First-principles data

Crystal; Space group; Method; Remark; Mean electronic relative permittivity; Long-wavelength refractive index (mean over directions)
BaCu2O2; I41/amd; GGA-PBEsol; doubtful; 6.197; 2.490